We ran DFT (r2SCAN) on Ni$_8$CuRhAl$_{10}$ (space group I4/mmm, #139) and found that its crystal density is 6.265 g/cm³, its mean distance to the closest neighbouring atom is 2.483 Å, its unit-cell edge length a is 4.062 Å, its length of lattice vector c is 29.10 Å, its average bond length from Rh to its 14 closest atoms is 2.714 Å and its average bond length from Cu to its 14 closest atoms is 2.720 Å.
When a slab cut parallel to the (110) plane of WRh (thickness ≈ 8 Å, indexed as {100} in the underlying cubic cell, Co substituted for the outermost Rh) is calculated with DFT-PBEsol, the mean distance to the closest neighbouring atom is 2.552 Å, the thickness between the outermost atoms is 5.506 Å and the minimum distance d$_{min}$ from a substitution site to any atom in the rest of the slab is 2.531 Å.
We ran DFT (r2SCAN) on BiTeS2O (space group P4/nmm) and found that its ΔE$_f$ is -0.51 eV per atom.
When Ag incorporated on the Au sublattice (AgAu) in HfZr$_2$PtAu$_2$Al$_3$ (space group Amm2, #38) (12.5% Ag-doped) is calculated with r2SCAN+SOC, the electronic density of states near the Fermi level (within about 0.4 eV) is 0.371 states/eV per atom.
We ran r2SCAN+D3(BJ) on Zr$_3$Se$_2$Te$_4$ (space group P$\bar{3}$m1, #164) and found that its unit-cell edge length a is 3.906 Å and its length of lattice vector c is 19.74 Å.
We ran N12 on a neutral Si vacancy (VSi) (site 1 of 3) in PtNi$_2$Si$_3$ (space group R3m, #160) (supercell of 24 atoms) and found that its electronic density of states near the Fermi level (within about 0.4 eV) is 0.416 states/eV per atom.
When In substituting for Zn (site 3 of 3) in Ba4PdZn3 (space group Pmm2) (1 in 12) is calculated with r2SCAN+SOC, the electronic density of states near the Fermi level (within about 0.4 eV) is 0.826 states/eV per atom.
When a neutral Hf vacancy (VHf) (site 3 of 4) in Hf$_4$SnSe$_9$Te (space group Cm, #8) (30-atom cell, chemical potentials of the pure elements) is calculated with r2SCAN+D3(BJ) (remark: doubtful: the cell, or its vacuum, may be too small for this result), the defect formation enthalpy ΔH$_f$ is 6.65 eV.